{"formula": "Mo4SSe5Te2", "sg": "Pm, No. 6", "xc": "PBE+D3(BJ)", "theoretical max. energy gap near EF [eV]": 0.479, "theoretical electronic gap between occupied and empty levels [eV]": 0.479}
{"formula": "BiSbOS2", "case": "sheet", "xc": "SCAN", "remark": "doubtful: it includes the strain energy of another functional's geometry", "mixing energy relative to isostructural Sb2OS2 and Bi2OS2 sheets [meV atom⁻¹]": 3.308}
{"formula": "GeSiN2O", "sg": "Cc, No. 9", "case": "neutral germanium-on-silicon antisite, 30-atom cell, chemical potentials of the pure elements", "xc": "LDA", "defect formation enthalpy ΔHf [eV]": 2.89}
{"formula": "W4S7Se", "sg": "P3m1", "case": "As substituting for S (site 7 of 7), 1 in 21", "xc": "PET-OMat-S+D3(BJ) (machine-learned potential)", "substitutional energy [eV]": 1.76}
{"formula": "(110) MgNi2Ga surface", "sg": "Fm-3m, No. 225", "case": "film thickness 8.3 Å", "xc": "r2SCAN+rVV10", "E_vac − EF [eV]": 4.38}
{"formula": "CoCl2", "sg": "P-3m1", "case": "sheet, 3 layers", "xc": "rev-vdW-DF2", "ionization potential (IP) [eV]": 6.38}
{"formula": "(110) zinc-blende TlBi surface", "case": "film thickness 12.4 Å", "xc": "PBE", "remark": "doubtful", "density of electronic states g(E) within roughly 0.2 eV on either side of the Fermi level [states/eV per atom]": 0.222}
{"formula": "Lu2GaAlO6", "sg": "C2/m, No. 12", "xc": "SevenNet-0 (machine-learned potential)", "volume per atom [Å^3/atom]": 11.2}
{"formula": "LiBr", "sg": "I4/mmm, No. 139", "case": "substitutional sulfur impurity at the bromine site, biaxial ε∥ = +2% on (001), doping level 1/16", "xc": "PBE", "substitutional energy [eV]": 2.74}
{"formula": "(010) CaC2-II surface", "sg": "C2/c, No. 15", "case": "film thickness 4.1 Å", "xc": "r2SCAN", "⟨dNN⟩ [angstrom]": 1.651, "distance between the top and bottom atomic planes of the slab [angstrom]": 2.983, "separation of the closest pair of atoms [angstrom]": 1.251}
{"formula": "Sn2GeSiO8", "sg": "C2", "xc": "HSE06@PBE", "theoretical max. energy gap near EF [eV]": 4.410, "theoretical electronic gap between occupied and empty levels [eV]": 4.410}
{"formula": "Al4PAs2Sb", "sg": "R3m", "case": "(11-20) surface, 6.1 Å film", "xc": "AM05", "electron affinity χ [eV]": 4.88}
{"formula": "TiCuAl4", "sg": "Cmmm, No. 65", "case": "neutral titanium-on-aluminum antisite (site 5 of 5), 24-atom simulation cell", "xc": "r2SCAN", "density of electronic states g(E) within roughly 0.4 eV on either side of the Fermi level [states/eV per atom]": 0.462}
{"formula": "CaV2O6", "sg": "C2/m, No. 12", "case": "neutral hydrogen interstitial, 27-atom simulation cell", "xc": "PBEsol", "largest atomic shift in the host crystal [angstrom]": 0.261}
{"formula": "InAuCuSb", "sg": "P3m1, No. 156", "xc": "PET-OMat-S (machine-learned potential)", "remark": "without LO-TO splitting", "maximum zone-center phonon frequency (no LO-TO splitting) [cm-1]": 191}
{"formula": "Pt2Sn3", "sg": "P63/mmc", "case": "(0001) surface, 13.0 Å film", "xc": "PBE", "remark": "doubtful: it includes the strain energy of another functional's geometry", "E_surf [J/m^2]": 0.65}
{"formula": "Bi3SbSeTe5", "sg": "Pm, No. 6", "case": "ultrathin sheet, 1-layer", "xc": "HSE06@PBE", "remark": "doubtful", "electron affinity χ [eV]": 4.13}
{"formula": "Cs2HfF6", "sg": "P-3, No. 147", "case": "neutral vacancy on the cesium sublattice, 27-atom cell, chemical potentials of the pure elements", "xc": "r2SCAN", "remark": "doubtful: it includes the strain energy of another functional's geometry", "defect formation enthalpy ΔHf [eV]": 7.96}
{"formula": "BiCuSeO", "sg": "P4/nmm", "case": "(100) surface, 3.9 Å film", "xc": "vdW-DF-cx", "electron affinity χ [eV]": 3.39}
{"formula": "(110) rock-salt BaTe surface", "case": "film thickness 9.8 Å", "xc": "HSEsol", "ionization potential (IP) [eV]": 4.55, "experiment": "BaTe (cubic, Fm-3m): ionisation energy 4.8 eV (298 K, photoelectric threshold)"}
{"formula": "HfTi2N3", "sg": "P-3m1, No. 164", "case": "neutral titanium-on-hafnium antisite, 24-atom cell, chemical potentials of the pure elements", "xc": "PET-OMAD-S (machine-learned potential)", "defect formation enthalpy ΔHf [eV]": -0.07}
{"formula": "SnGeSi", "sg": "P3m1", "case": "neutral Sn vacancy (next to 4 Ge), 24-atom cell, from the pure elements", "xc": "LDA", "defect formation enthalpy ΔHf [eV]": 2.44}
{"formula": "(110) Ru2PtNi surface", "sg": "P4mm, No. 99", "case": "film thickness 5.7 Å", "xc": "PBEsol", "theoretical band gap [eV]": 0.00}
{"formula": "CoNi3Si4", "sg": "Pm, No. 6", "xc": "PBE", "density of electronic states g(E) within roughly 0.4 eV on either side of the Fermi level [states/eV per atom]": 0.290}
{"formula": "SrCaAu4O8", "sg": "I-4", "xc": "PBEsol", "electron band mass [mₑ]": 2.09}
{"formula": "(010) In3AlP4 surface", "sg": "Cm, No. 8", "case": "film thickness 6.2 Å", "xc": "r2SCAN+rVV10", "remark": "doubtful: it includes the strain energy of another functional's geometry", "E_surf [J/m^2]": 0.94}
{"formula": "BeAlCo2", "sg": "Fm-3m, No. 225", "xc": "PET-OMat-S (machine-learned potential)", "Voigt–Reuss–Hill shear modulus [GPa]": 107.8, "isotropic Young's modulus in the Voigt–Reuss–Hill (VRH) scheme [GPa]": 270.6, "highest Gamma-point phonon wavenumber of the calculated cell [cm-1]": 417.5, "energy of mixing ΔE_mix (reference states: BeCo and AlCo, both in space group Pm-3m) [meV atom⁻¹]": 36.66, "Poisson's ratio νH in the Hill approximation": 0.256, "polycrystalline P-wave velocity [km s⁻¹]": 7.262}
{"formula": "Pt2Mo-type VNi2", "sg": "Immm", "case": "(001) surface, 18.8 Å film", "xc": "revPBE", "density of electronic states g(E) within roughly 0.2 eV on either side of the Fermi level [states/eV per atom]": 1.046}
{"formula": "PtSn4", "sg": "Ccce", "case": "(110) surface, 11.2 Å film", "xc": "WC", "density of electronic states g(E) within roughly 0.2 eV on either side of the Fermi level [states/eV per atom]": 0.415}
{"formula": "Co4AlGa3", "sg": "Im-3m, No. 229", "xc": "PET-OMat-S (machine-learned potential)", "E_f [eV atom⁻¹]": -0.35}
{"formula": "(010) Al4P3As surface", "sg": "Cm, No. 8", "case": "film thickness 7.8 Å", "xc": "PBE+D3(BJ)", "electron affinity χ [eV]": 4.37}
{"formula": "CoNi3B2", "sg": "Fmm2, No. 42", "xc": "PET-OMat-S (machine-learned potential)", "B0 [GPa]": 256}